Computed values

At the r2SCAN level, La3Au4Si2 [C2/m, no. 12] shows a principal EFG component V_zz at the Si site of -1.05 ×10²¹ V/m² and a η_Q(Si) of 0.45. At the r2SCAN level, Pb2IF3 [Cmcm, no. 63] shows a principal EFG component V_zz at the Pb site of -23.6 ×10²¹ V/m², a η_Q(Pb) of 0.09, a principal EFG component V_zz at the I site of -5.31 ×10²¹ V/m², a η_Q(I) of 0.03, an absolute value of the nuclear quadrupole coupling constant of iodine of 88.4 MHz and a highest I NQR frequency of 26.5 MHz. At the r2SCAN level, Gd2HfS5 [Pnma] shows a principal EFG component V_zz at the Gd site of 7.74 ×10²¹ V/m², a η_Q(Gd) of 0.57, an absolute value of the nuclear quadrupole coupling constant of gadolinium of 238 MHz, a highest Gd NQR frequency of 125 MHz, a principal EFG component V_zz at the Hf site of -11.5 ×10²¹ V/m² and a η_Q(Hf) of 0.70. At the r2SCAN level, TiCo2Ga5 [I4/mmm, no. 139] shows a principal EFG component V_zz at the Ti site of 0.20 ×10²¹ V/m², a η_Q(Ti) of 0.00, an absolute value of the nuclear quadrupole coupling constant of titanium of 1.17 MHz, a highest Ti NQR frequency of 0.251 MHz, a principal EFG component V_zz at the Co site of -0.60 ×10²¹ V/m² and a η_Q(Co) of 0.00.